Computed values

crystal & space group & case & method & remark & result & observed \\
\hline
Ge1 S2 Sc2 Te2 & I$\bar{4}$m2, #119 & - & PET-OMat-S (machine-learned potential) & - & E$_{form}$ -0.96 eV atom⁻¹ & - \\
TaSbS5 & I4mm & - & DFT-PBEsol & - & ρ 3.347 g/cc; nearest-neighbor distance averaged over all atoms 2.351 Å; a-axis length 6.059 Å; lattice constant c 12.52 Å; mean bond length between the S site and its 2 nearest neighbours 2.568 Å & - \\
hafnium tin sulfide (HfSn$_{3}$S$_{8}$) & R$\bar{3}$m, #166 & uniaxially strained by -1.5% along [1$\bar{1}$00] & DFT-PBE & - & average volume per atom 24.1 Å³ per atom & - \\
sodium zinc oxide (NaZnO$_{4}$) & P2/m, #10 & uniaxially strained by +1.5% along [010] & DFT-PBEsol & - & average volume per atom 10.8 Å³ per atom & - \\
KLaHf2O6 & P4/mmm & at 1.5 GPa & DFT-PBEsol & - & a-axis length 4.052 Å; lattice constant c 8.202 Å; ρ 7.781 g/cc; nearest-neighbor distance averaged over all atoms 2.191 Å; minimum first-shell coordination distance d$_{min}$ of Hf 2.030 Å; distance from hafnium to the furthest atom in its first coordination sphere 2.071 Å & - \\
Cr4Cu3O8 & P-1 & - & PBE+U & - & average volume per atom 13.5 Å³ per atom & - \\
InGaSeS & P3m1 & at 2 GPa & DFT-HSE06 & - & calculated direct gap E$_{g}$,dir 1.537 eV & - \\
tantalum vanadium sulfide (Ta$_{3}$VS$_{10}$) & P$\bar{4}$, #81 & - & PET-MAD-S 1.6 (machine-learned potential) & without LO-TO splitting & highest optical phonon frequency at Γ 485 cm^-1 & - \\
Ag$_{2}$NiSn intermetallic & Fm$\bar{3}$m, #225 & - & DFT-PBE & - & average DOS within approximately ±0.2 eV of the Fermi level 0.540 states/eV per atom; mean Fermi speed 5.986 10⁵ m/s & - \\
iron cobalt boride (FeCoB) & Ima2, #46 & - & DFT-PBEsol & - & magnetization M 0.97 μ_B/atom & - \\
L12 Ni3Pd & Pm-3m & - & DFT-PBEsol & without LO-TO splitting & highest optical phonon frequency at Γ 275 cm^-1 & - \\
Ni & - & - & DFT-PBEsol & - & a-axis length 3.462 Å; mean bond length between the Ni site and its 12 nearest neighbours 2.448 Å & a = 3.52 Å (fcc, 298 K) \\